Calculated properties

Q: What does BEEF-vdW give for LaMn₂In₂B [P4/mmm]?
A: The volume is 19.1 Å³ per atom.

Q: What does DFT (PBEsol) give for Sc4As2SbSe [P2/m]?
A: The volume is 20.9 Å³ per atom.

Q: What does DFT (PBEsol) give for Hf₂Mn₃Ga [R3̄m] (pressurized to 5 GPa)?
A: The volume is 13.8 Å³ per atom.

Task: estimate the DFT (r2SCAN) result for LiHgSeH [R3̄m].
Answer: volume 18.6 Å³ per atom

Task: estimate the DFT (r2SCAN) result for Cs₂CeI₆ [Fm3̄m].
Answer: volume 48.4 Å³ per atom

Q: What does DFT (r2SCAN) give for AuAsF6 [Fm-3m] (remark: doubtful)?
A: The volume is 18.6 Å³ per atom.

Q: What does vdW-DF2 give for La₂Fe₄AsPN₂ [Amm2] (ferromagnetic configuration)?
A: The volume is 15.2 Å³ per atom.

Q: What does PET-MAD-S 1.6 (machine-learned potential) give for ScPd₆Sn₂ [P6̄2m]?
A: The volume is 16.9 Å³ per atom.

Task: estimate the DFT (r2SCAN) result for Zn3SnSeTe3 [R3m].
Answer: volume 24.2 Å³ per atom

Q: What does hybrid DFT (HSE06) give for ZrFePd₂ [I4/mmm]?
A: The volume is 16.1 Å³ per atom.

Q: What does DFT (r2SCAN) give for Zr₂Co₂Li [Immm] (-3% axial strain in the [010] direction)?
A: The volume is 15.4 Å³ per atom.

Task: estimate the PET-OMat-S (machine-learned potential) result for ZnPb₂SnS₄ [C2/m] (remark: doubtful: it relaxed to a cell whose proportions differ from the given one's by over 8%).
Answer: volume 25.6 Å³ per atom

Q: What does DFT (PBEsol) give for Mg₄Sn₃ [Immm] (pressurized to 1.5 GPa)?
A: The volume is 22.4 Å³ per atom.

Q: What does PET-OMAD-S (machine-learned potential) give for MgCd₃Se₃Te [Pmm2] (biaxial ε∥ = -1%, (001) plane)?
A: The volume is 22.9 Å³ per atom.

Task: estimate the DFT (PBEsol) result for In₂Ga₄AlP₇ [R3m] (pressurized to 4.5 GPa).
Answer: volume 20.5 Å³ per atom

Q: What does DFT (r2SCAN) give for ScNbP2 [P4/mmm]?
A: The volume is 17.2 Å³ per atom.

Q: What does MACE-MPA-0 (machine-learned potential) give for Cd₃MnS₃Se [Amm2] (biaxial ε∥ = +2%, (001) plane)?
A: The volume is 26.4 Å³ per atom.

Q: What does EAM (force field) give for FeCoPt₆Ni₆ [Cm]?
A: The volume is 12.6 Å³ per atom.

Q: What does DFT (PBEsol) give for selenospinel CuRh₂Se₄ (biaxial ε∥ = -0.75%, (100) plane)?
A: The volume is 19.1 Å³ per atom.

Task: estimate the hybrid DFT (HSE06) result for Ga₂AsBi [I4̄2d] (pressurized to 4.5 GPa).
Answer: volume 25.2 Å³ per atom

Q: What does MACE-MPA-0 (machine-learned potential) give for Ru₂Ni₄CoCu [C222]?
A: The volume is 11.9 Å³ per atom.

Q: What does DFT (PBEsol) give for RePd₅Ge [P4/mmm]?
A: The volume is 15.1 Å³ per atom.

Q: What does DFT (PBEsol) give for Co2NiAl5 [I4mm] (+2.4% uniaxial strain along [100])?
A: The volume is 12.4 Å³ per atom.

Q: What does rev-vdW-DF2 give for Al2B2N3P [R3m]?
A: The volume is 10.0 Å³ per atom.